When a pair made of Si substituting for Hf and Si substituting for Hf in m-HfO2 (charge -1, spin 1/2, about C1 symmetry, nucleus: O with 3 Hf at 2.09 to 2.15 Å, 2.75 Å from the atom with the most spin) is calculated with r²SCAN on HSE06 geometries (remark: this charge is never the stable one), the quadrupole coupling eQVzz/h of ¹⁷O is 0.61 MHz and the net spin on the atom (in its Voronoi cell) is 0.065 electrons.

When SiH3CH3* dissociation to SiH2CH3* + H* on the (111) face of Si-terminated CoSi2 carrying 0.7 diisopropyl-diazabutadiene per nm² (1.49 nm² cell, iPr-dad: 1,4-diisopropyl-1,4-diazabutadiene) is calculated with optB88-vdW//rev-vdW-DF2 (remark: not checked against measurements), the reaction energy (each species adsorbed separately) is -0.72 eV.

We ran HSE06 on r²SCAN geometries on an O atom (bonded to 3 Ga at 1.86 to 2.05 Å) in amorphous In-Ga-Zn oxide (In:Ga:Zn = 1:4:1) (defect-free, quenched sample 8) (remark: such values missed their lab check; a learned potential made the glass) and found that its quadrupole coupling C_Q of ¹⁷O is 5.29 MHz.

We ran rev-vdW-DF2 on the transition state for diffusion of C into the N-terminated ε-TaN(10-11) surface (1.2 C atoms per nm², between the lowest-energy surface and subsurface (depth ≤ 2.15 Å) sites) (remark: rough, as the saddle is mainly a motion of other atoms) and found that its vibrational frequency of C in the fixed host (lower of two modes across the path) is 492 cm⁻¹ and its vibrational frequency of C in the fixed host (higher of two modes across the path) is 909 cm⁻¹.

When CH3CCHCCH2 adsorbed on Al/Cu-terminated θ-CuAl2(101) is calculated with rev-vdW-DF2, the net Bader charge on the adsorbate is -1.96 e, the work function change on adsorption (one adsorbate per 1.41 nm²) is -0.31 eV and the highest harmonic wavenumber of the adsorbate is 3010 cm-1.

We ran optB88-vdW//rev-vdW-DF2 on the reaction AlH(CH3)* → AlH* + CH3* on Al/Cu-terminated η2-CuAl(001) (axes b < c < a) (remark: the same calculation in rev-vdW-DF2 missed its lab check; the barrier may be too low, as DFT didn't follow the whole path) and found that its activation barrier from the adsorbed reactant is 0.74 eV.

When Mg on B's site next to a vacancy of N in BN (space group F-43m) (charge +1, spin 1/2, about C3v symmetry, nucleus: B with 3 N at 1.48 to 1.49 Å, with the most spin, mean of 3 alike) is calculated with HSE06 (remark: in a test radical the isotropic part was over 25% off the all-electron value), the isotropic ¹¹B hyperfine coupling a is 7.20 MHz and the axial ¹¹B hyperfine coupling b (A∥ = a + 2b) is 10.2 MHz.

When Cd substituting for Si in 4H-SiC (at the h site of the Si sublattice in 4H, 0 charge state, total spin 1, near-Cs symmetry) is calculated with DD-PBE0 on HSE06 geometries (remark: such values missed their lab check; not corrected for spin contamination; values under 150 MHz may be the supercell's), the zero-field splitting D (spin-spin part only) is 1610 MHz and the size of the zero-field splitting E (spin-spin part only) is 64 MHz.

We ran optB86b-vdW on r²SCAN geometries on dissolved Au in TiSi (space group Pnma) (rich limits set by the pure elements or spontaneous vacancies, ignoring other compounds) (remark: the same calculation in r2SCAN missed its lab check) and found that its equilibrium activation energy of diffusion by Ti vacancies, from its most stable site (Ti-rich) is 9.25 eV, its equilibrium activation energy of diffusion by Si vacancies, from its most stable site (Ti-rich) is 4.08 eV, its equilibrium activation energy of diffusion by Ti vacancies, from its most stable site (Si-rich) is 4.61 eV and its equilibrium activation energy of diffusion by Si vacancies, from its most stable site (Si-rich) is 5.62 eV.

We ran r2SCAN on an O atom (bonded to 1 In and 2 Ga at 1.84 to 2.13 Å) in amorphous In-Ga-O with In:Ga = 2:1 (pristine, quenched model 6) (remark: such values missed their lab check; a learned potential made the glass) and found that its quadrupole coupling C_Q of ¹⁷O is 5.86 MHz and its field-gradient asymmetry η is 0.13.

When interstitial Mn in rock-salt PbSe (space group Fm-3m) is calculated with DD-RSH-CAM (remark: this charge state isn't settled), the distance from the Mn atom to its nearest neighbour, Se (charge +2) is 2.60 Å.

We ran HISS on a pair made of S substituting for O and a vacancy on the O sublattice in ZnO (total magnetization (μB): 0 for q = +2, 1 for q = +1, metastable minimum for q = +1) (remark: one charge is never the lowest (negative U)) and found that its mass-weighted displacement ΔQ between the charge states (+2/+1) is 6.37 amu^½ Å and its largest displacement of an atom between the charge states (+2/+1) is 0.44 Å.

When GaAlAs2:Cd (P-4m2, 12.5% of Ga sites, [Cd] = 1.4×10²¹ cm⁻³) (ordered alloy phase, periodic dopants in the neutral charge state, undoped r2SCAN lattice vectors, spin-orbit effects omitted) is calculated with LAK on r²SCAN geometries (remark: not checked against measurements), the Fermi level below the valence band edge (undoped host with as many holes in rigid bands) is 0.285 eV and the density of states at the Fermi level (undoped host with as many holes in rigid bands) is 7.7e+21 per eV per cm³.

We ran r²SCAN molecular dynamics on one impact of a neutral 35 eV Ar atom on structurally reorganized variant of NH2- and NH-bearing amorphous Si3N4 (incident along the normal, aimed at a point 0.1 Å from the highest Si atom, on a line that passes 0.60 Å from H 0.7 Å above the top and 0.66 Å from N at the top, slab at 0 K) (remark: one trajectory, not a mean; a learned potential made the glass) and found that its greatest depth of the Ar (below the host's highest atom, negative above it) is 0.59 Å, its closest approach of the projectile to any H atom is 1.54 Å, its closest approach of the projectile to any N atom is 1.68 Å and its closest approach of the projectile to any Si atom is 1.94 Å.

We ran PBEsol on r²SCAN geometries on an extra Al atom in amorphous Ru37Ta37N26 (relaxed from the largest voids, mean over sites) (remark: not checked against measurements; a learned potential made the glass) and found that its solution energy (against bulk Al) is 0.03 eV.

When anatase TiO2 with 1 Dy for Ti and 1 Ta for Ti in 16 formula units (lowest arrangement found, stress-free, space group P1) is calculated with r²SCAN+rVV10 (remark: not checked against measurements), the effective coordination number of Dy is 5.8, the largest displacement of Dy from its ideal site is 0.01 Å, the mean bond length of Ta is 1.975 Å, the shortest bond of Ta is 1.947 Å, the effective coordination number of Ta is 5.9 and the largest displacement of Ta from its ideal site is 0.02 Å.

We ran a mean-field microkinetic model on RPBE//rev-vdW-DF2 (worse than guessing on published processes) on thermal, non-plasma ALD of ruthenium films on Ru(0001) from Ru(cymene)(chd), CH3CH2I and H2 in sequence (doses: 10 Pa for 2 s then 100 Pa for 10 s then 100 Pa for 10 s, with 5 s purges, chd: 1,3-cyclohexadiene, cymene: p-cymene) (remark: this model missed its lab check; the model has no sink for the precursor's carbon, so any that stays limits growth; no growth of Ru; that may be false, as this functional puts deposition too far uphill) and found that its net Ru growth per cycle (100 °C) is 0.00 atoms/nm².

When a pair made of S substituting for N and a vacancy on the Ga sublattice in GaN (μ_tot(q = -1) = 1 μB, μ_tot(q = -2) = 0 μB) is calculated with HISS (remark: such values missed their lab check), the relaxation energy (charge -1, from the geometry of charge -2) is 0.69 eV, the Huang Rhys factor (charge -1, from the geometry of charge -2) is 15, the effective phonon energy (charge -1, along the -1/-2 configuration coordinate) is 39 meV, the relaxation energy (charge -2, from the geometry of charge -1) is 0.72 eV, the Huang Rhys factor (charge -2, from the geometry of charge -1) is 15 and the effective phonon energy (charge -2, along the -1/-2 configuration coordinate) is 43 meV.

We ran HSE06 on r²SCAN geometries on an In atom (bonded to 5 O; 2.80 Å from the defect) at interstitial H (charge +1; as a hydroxyl; nearest metals In at 2.7 Å, In at 2.7 Å, In at 2.8 Å, Ga at 3.0 Å and Ga at 3.4 Å) in amorphous In-Ga oxide (In:Ga = 1:1) (remark: such values missed their lab check, which had only other elements; a learned potential made the glass) and found that its quadrupole coupling C_Q of ¹¹⁵In is 311 MHz.

We ran PBEsol ΔSCF on r²SCAN+rVV10 geometries on a C atom (in C8H19N2OW; bonded to N and 3 C; one of 2 alike) of the adsorbed product of the step O-W(NtBu)2(NMe2)* + H2O → O-W(NtBu)2(OH)* + HNMe2 (earlier: W(NtBu)2(NMe2)2 binds at O-H and loses NMe2 as HNMe2) on amorphous InGaZnO4 with 6.9 OH per nm² (coverage 0.86 per nm²) (remark: its lab check passed, but had no case like this; one small patch, and a learned potential made the glass; the surface is metastable, as it has a lower form; the product may have lower forms) and found that its core-level C 1s binding energy (from the vacuum level of the adsorbate-free surface, calibrated to one measured line) is 290.78 eV.

When the aqueous reaction HF + Si(SiH3)3(NHSiH3) → SiF(SiH3)3 + SiH3(NH2) (undissociated molecules at 1 mol/L in pure water, no explicit solvent) is calculated with PBE0-D3(BJ)/SMD//B3LYP-D4 (remark: checked against only a few measurements; the continuum hydrates HF too weakly), the Gibbs energy of reaction at 25 °C is -50.4 kJ/mol.

We ran rev-vdW-DF2 on the reaction Ni(acac)2* → Ni(acac)* + acac* on Ni/Si-terminated NiSi(010) (axes b < a < c) (acac: acetylacetonate) (remark: this method missed its lab check; the surface itself rearranges; the barrier may be far too high, as the path may not begin at the reactant's lowest pose) and found that its activation barrier from the adsorbed reactant is 0.51 eV and its energy of the transition state relative to the gas-phase reactant is -3.25 eV.

When a polar Pca2_1 ZrO2(001) slab between the (111) faces of two gold electrodes shorted together (8 cation layers, mismatch taken up by straining the fcc Au, abrupt interfaces, no domain walls, P = 0 taken at cubic fluorite) is calculated with TASK on r²SCAN+rVV10 geometries (remark: not checked against measurements; an electrode reconstructed), the out-of-plane electric field in the film (negative if it opposes the polarization) is 1.0 MV/cm.

When Hf-for-Si substitution at one site 5.1 Å below the Si-terminated C49-TiSi2(021) surface (axes a < c < b) is calculated with BEEF-vdW on rescaled rev-vdW-DF2 geometries (remark: the same calculation in rev-vdW-DF2 missed its lab check on pure metals; the real surface would probably be partly covered by its own adatoms), the substitution energy (Hf taken from solid Hf, Si returned to solid Si) is 1.92 eV.